Simulation summary

compound, symmetry, functional, B_0 [GPa]
NaNi2Al, P63/mmc, DFT (r2SCAN), 47